DFT results

With B3LYP-D4/C-PCM with no outer waters, we obtain for the [Ru(OH)<sub>2</sub>(H<sub>2</sub>O)<sub>4</sub>]⁺ cation in water (octahedral, one unpaired electron) a highest harmonic vibrational frequency of 3808 1/cm.

Calculations on shear displacement by [0001] across the (01-10) plane in CoSn (space group P6/mmm, #191) (interplanar spacing 1.51 Å at the slip plane) with PBEsol on r2SCAN geometries (remark: not checked against measurements) yield an unstable SFE with out-of-plane relaxation only of 1897 mJ/m².